crystal & space group & functional & max. polar LO freq. [1/cm] \\
\hline
orthorhombic MgHf2O5 & Cmcm, #63 & r²SCAN & 799 \\